DFT results

| Crystal | Case | Theory | Remark | Core-level C 1s binding energy (from the vacuum level of the adsorbate-free surface, calibrated to one measured line) [eV] |
|---|---|---|---|---|
| α-cristobalite SiO₂(101) surface with 4.9 single silanol groups per nm² | C atom (in C3H10N, which has no bond to the surface; bonded to 2 H, N and C) of reacted HNEtMe (turned into C3H10N (with H from the slab, with no bond to the surface)), surface coverage 0.61 nm⁻² | PBEsol ΔSCF on r²SCAN+rVV10 geometries | its lab check passed, but had no case like this; other products may be lower | 292.07 |